DFT results

hexagonal MgTe(10-10) with a TiO2(100) (P4_2/mnm) overlayer; r²SCAN+rVV10; work of separation 0.49 J/m²; shortest distance across 1.99 Å; interface dipole -0.31 eV
cubic ScPt3(111) with a hexagonal Zr2InN(0001) overlayer; r²SCAN+rVV10; work of separation 4.93 J/m²; shortest distance across 2.69 Å; contact potential -0.38 eV
tetragonal TiAl(101) with an orthorhombic PdGe(011) overlayer; r²SCAN+rVV10; work of separation 2.65 J/m²; shortest distance across 2.42 Å; contact potential 0.35 eV
RuB2(210)–Sn(100) interface; r²SCAN+rVV10; work of separation 1.79 J/m²; work of adhesion (at most twice the metal's surface energy) 1.19 J/m²; contact angle 0 degrees; spacing 1.52 Å
F-43m CuBr(110) on P-4m2 AlGaAs2(100) [zincblende (110)], fit 3; r²SCAN+rVV10; work of separation 0.70 J/m²; shortest distance across 2.30 Å; interface dipole -0.15 eV
rhombohedral Bi2Se3(0001) with a cubic LaRh2(111) overlayer; r²SCAN+rVV10 (remark: this method failed a lab check: work of separation); work of separation 1.94 J/m²
tetragonal SnO2(100) with a cubic Ir(110) overlayer; r²SCAN+rVV10 (remark: this method failed a lab check: work of separation); work of separation 2.36 J/m²
cubic SrTe(100) with a monoclinic Ag2ZnSiS4(010) overlayer; r²SCAN+rVV10; work of separation 0.47 J/m²; shortest distance across 2.67 Å; interface dipole 0.98 eV
trigonal PtS2(0001) with a tetragonal Mo2N(001) overlayer; r²SCAN+rVV10 (remark: this method failed a lab check: work of separation); work of separation 1.90 J/m²
cubic RuGe(100) with an orthorhombic LiC(011) overlayer; r²SCAN+rVV10; work of separation 1.85 J/m²; shortest distance across 1.96 Å; interface dipole -1.89 eV
C2/m Ni3Sn4(001) on Fm-3m CsH(100); r²SCAN+rVV10 (remark: this method failed a lab check: work of separation); work of separation 0.74 J/m²
tetragonal ZnGeP2(110) with a tetragonal CuGaSe2(110) overlayer; r²SCAN+rVV10; work of separation 1.58 J/m²; shortest distance across 2.20 Å; interface dipole -0.12 eV